Calculations on TlGeSbBr₆ in P312, trigonal with PET-OMat-S (machine-learned potential) yield a lowest optical phonon frequency at Γ (imaginary shown as negative) of -33.00 cm⁻¹.
With TM, we obtain for a neutral missing H atom in VTe₂H in R3m, rhombohedral (28-atom supercell, elemental reference states) (remark: doubtful: it includes the strain energy of another functional's geometry) an E_f of 0.18 eV.
With HSE, we obtain for the (010) surface of PdZn₅ in Amm2, orthorhombic (5.6 Å thick film) a theoretical bandgap energy of 0.00 eV.
Calculations on FeCoPd₂Ni₅ in Cm, monoclinic with EAM (force field) yield a transverse acoustic velocity vT in polycrystalline form of 2.412 km s⁻¹ and a Debye characteristic temperature from elastic data of 352.0 K.
Calculations on ScNiAl₄ in P2₁/m, monoclinic with GGA-PBEsol (remark: doubtful: it relaxed to a cell whose proportions differ from the given one's by over 8%) yield a formation enthalpy of -0.52 eV per atom.
Calculations on Y₄AsSe₃ in Cmmm, orthorhombic with r²SCAN yield a unit-cell parameter a of 8.184 Å, a cell parameter along the b axis of 11.56 Å and a c of 4.085 Å.
With optB88-vdW, we obtain for the (100) surface of BaGa₂Ge₂ in Cmcm, orthorhombic (8.8 Å thick film) a theoretical bandgap energy of 0.00 eV.
Calculations on the neutral H interstitial in ScZr₄N in P-1, triclinic (36-atom supercell, elemental reference states) with PET-OMAD-S (machine-learned potential) yield an E_f of -1.04 eV.
Calculations on the (001) surface of Ta4SiSe8 in F-43m (5.2 Å film) with MVS yield an E_vac − EF of 4.80 eV.
With r²SCAN, we obtain for the (010) surface of Hf₆In₅Sb in Cmmm, orthorhombic (19.8 Å thick film) a mean nearest-neighbour distance of 3.056 Å, a slab thickness between the outermost nuclei of 18.51 Å and a shortest nearest-neighbor distance of 2.988 Å.
Calculations on an atomically thin sheet of GeTiTe₃ with r²SCAN (remark: doubtful: a missing or small moment may come from starting with too little spin, or none) yield an E_vac − EF of 4.52 eV.
With r²SCAN, we obtain for a neutral Co-on-Cu antisite (next to 10 Co and 2 Cu) in Co₅NiCu₂ in Pmm2, orthorhombic (simulation box of 32 atoms) a N(E) within ~0.4 eV of EF of 0.842 states/eV per atom, a degree of spin polarisation around EF of -66.58 %, a total spin magnetic moment of the cell of 41.31 μ_B and a largest local magnetic moment (spin contribution) of 1.949 μ_B.
With HSE, we obtain for the (010) surface of Tl₅BiSe₄ in C2/m, monoclinic (6.4 Å thick film) a CBM depth below vacuum of 4.16 eV.
With r²SCAN, we obtain for Sn₄Si₃C in Cm, monoclinic a unit-cell parameter a of 7.096 Å, a cell parameter along the b axis of 4.092 Å, a c of 13.67 Å, a crystallographic density Dx of 4.851 g/cm³, a mean nearest-neighbour distance of 2.373 Å and an average distance d_avg from Sn to the 4 nearest atoms of 2.577 Å.
With DFT-LDA, we obtain for the (100) surface of tetragonal silver tantalate (5.5 Å thick film) (remark: doubtful: it includes the strain energy of another functional's geometry) a surface energy γ of 1.16 J m⁻².
Calculations on the (100) surface of La₂PdO₂ in I4/mmm, tetragonal (3.9 Å thick film) with r²SCAN yield a mean nearest-neighbour distance of 2.421 Å, a slab thickness between the outermost nuclei of 3.498 Å and a shortest nearest-neighbor distance of 2.262 Å.